When an O vacancy in B-Ta₂O₅ [C2/c, No. 15] (site 8f at 0.11 0.45 0.97) is calculated with DD-RSH-CAM (remark: further charges may be stable), the (2+/+) level relative to the valence band maximum is 4.59 eV, the (2+/+) level's depth below the conduction band minimum is 1.12 eV, the (+/0) level relative to the valence band maximum is 5.16 eV and the (+/0) level's depth below the conduction band minimum is 0.55 eV.